Computed values

crystal	symmetry	case	functional	result
Mo2SSe2Te	P-6m2	-	rVV10	incompressibility 49 GPa
hexagonal Co2PdNi	P-6m2	neutral point defect C_i, 36 atoms/cell	r2SCAN meta-GGA	density of states within about 0.4 eV of the Fermi energy 0.949 states/eV per atom; spin polarisation of the electronic states near the Fermi level -67.36 %; maximum atom-resolved spin moment 2.089 Bohr magnetons